{"compound": "GaSb", "space_group": "F-43m", "system": "recoiling Ga atom, bonded to 4 Sb, 144-atom cell at 0 K, kicked about 3° off [-1-1-1], 68° from pointing at a bonded neighbour, on a line that passes 2.3 Å from the Sb atom 4.5 Å ahead, one trajectory after a recoil of 6.31 eV", "method": "HSE06 on r2SCAN geometries", "remark": "not checked against measurements", "trajectory's peak potential energy above that of the defect-free crystal [eV]": 5.91}